Within r2SCAN, Sc3IrAl3Si2 (space group P-62m) is found to have a magnitude of the Al quadrupole coupling constant of 8.88 MHz, a maximum aluminum nuclear quadrupole resonance (NQR) frequency of 2.49 MHz, an EFG tensor eigenvalue Vzz for Si of -1.75 ×10²¹ V/m² and a quadrupole asymmetry parameter for silicon of 0.00.
Within GW (G0W0@r²SCAN), monoclinic SeS₂ (space group C2, monoclinic) is found to have a calculated minimum vertical gap between the valence and conduction bands of 2.78 eV, a Z_VBM of 0.75, a CBM quasiparticle weight Z of 0.77, a bandgap calculated with spin–orbit coupling (SOC) of 2.57 eV and a calculated min. direct gap (incl. SOC) of 2.68 eV.
Within r²SCAN+U+rVV10, monoclinic ordered Cs₀.₅K₀.₅FeI₄ (space group C2/m, monoclinic) is found to have an effective hole mass parallel to b of 0.47 m₀, a valence-band hole effective mass at an angle of 5° to c of 7.4 m₀ and a hole effective mass at 5° from the normal to the bc plane of 18 m₀.
cubic TmH₂ was studied in r2SCAN, where its CIELAB lightness equals 44, its CIELAB a* equals -14, its b* (CIELAB color) equals -26 and its C* equals 29.
Within r2SCAN, rhombohedral In₄Mg₂ScSr (space group R3̄m, rhombohedral) is found to have a quadrupole asymmetry parameter for magnesium of 0.00, a magnitude of the Mg quadrupole coupling constant of 4.12 MHz and a maximum magnesium nuclear quadrupole resonance (NQR) frequency of 1.24 MHz.
Within r2SCAN, rhombohedral AgKB₂Cl₈ (space group R3̄, rhombohedral) is found to have an energy above the convex hull of 17 meV per atom, a cohesive energy Ec of 3.44 eV per atom and a ρ of 2.69 g/cm3.
CsBiCr2O8 (space group C2/m) was studied in r²SCAN shifted to the HSE06 gap, where its static index of refraction (electronic only) equals 2.04, its high-frequency dielectric constant equals 4.15, its refractive index at a wavelength of 589 nm equals 2.16, its Δn (long-wavelength limit) equals 0.087, its optical birefringence at 589 nm equals 0.131 and its νd equals 10.
orthorhombic InI₂F (space group Immm, orthorhombic) was studied in r²SCAN+rVV10, where its minimum indium–fluorine bond distance d_min equals 2.13 Å and its minimum indium–iodine bond distance d_min equals 2.88 Å.